DFT results

crystal, symmetry, theory, result
Ag2PoS3, "Cc, no. 9", DFT-r2SCAN, avg. Bader charge (Ag) 0.46 e; avg. Bader charge (Po) 1.37 e; avg. Bader charge (S) -0.76 e
AuPSe4, "P-1, no. 2", r2SCAN+rVV10, avg. Bader charge (Au) 0.19 e; avg. Bader charge (P) 0.53 e; avg. Bader charge (Se) -0.18 e
Fe3Te2, "Ibam, no. 72", r2SCAN+rVV10, avg. Bader charge (Fe) 0.34 e; avg. Bader charge (Te) -0.51 e
Na2NiS2, "Cmc21, no. 36", DFT-r2SCAN, avg. Bader charge (Na) 0.85 e; avg. Bader charge (Ni) 0.41 e; avg. Bader charge (S) -1.05 e
Zr3Ag, "Pm-3n, no. 223", DFT-r2SCAN, avg. Bader charge (Zr) 0.61 e; avg. Bader charge (Ag) -1.83 e
Zr2AuZn2, "C2/m, no. 12", DFT-r2SCAN, avg. Bader charge (Zr) 1.34 e; avg. Bader charge (Au) -1.51 e; avg. Bader charge (Zn) -0.59 e
Li2Pb3PaS6, "C2/m, no. 12", DFT-r2SCAN, avg. Bader charge (Li) 0.92 e; avg. Bader charge (Pb) 1.07 e; avg. Bader charge (Pa) 2.21 e; avg. Bader charge (S) -1.21 e
Rh6PtAl, "C2/m, no. 12", DFT-r2SCAN, avg. Bader charge (Rh) -0.28 e; avg. Bader charge (Pt) -0.33 e; avg. Bader charge (Al) 2.04 e
Fe4AgAl5, "P4/mmm, no. 123", DFT-r2SCAN, avg. Bader charge (Fe) -1.70 e; avg. Bader charge (Ag) -0.94 e; avg. Bader charge (Al) 1.55 e
Pt3Cu2Ag, "P-3m1, no. 164", DFT-r2SCAN, avg. Bader charge (Pt) -0.31 e; avg. Bader charge (Cu) 0.36 e; avg. Bader charge (Ag) 0.20 e
Mg2TiTaN4, P2/m, DFT-r2SCAN, avg. Bader charge (Mg) 1.73 e; avg. Bader charge (Ti) 1.97 e; avg. Bader charge (Ta) 2.42 e; avg. Bader charge (N) -1.96 e
RbCuMgS2, "Cmme, no. 67", r2SCAN+rVV10, avg. Bader charge (Rb) 0.83 e; avg. Bader charge (Cu) 0.30 e; avg. Bader charge (Mg) 1.66 e; avg. Bader charge (S) -1.39 e